Calculated properties

According to optB88-vdW//r2SCAN+rVV10, the reaction O-H* + HfCpCl3 → O-HfCl3* + CpH (HfCpCl3 = trichloro(cyclopentadienyl)hafnium) on model SiOCH: methylated a-SiO2, 2.8 Si-CH3 nm⁻², 1.4 OH nm⁻² (supercell area of 1.45 nm²) (remark: r2SCAN+rVV10 missed its lab check on barriers; one patch of a glass that a learned potential made; the slab may have a lower form) has an activation energy from the adsorbed state of 1.06 eV and an apparent activation energy relative to the separated reactants of 0.19 eV.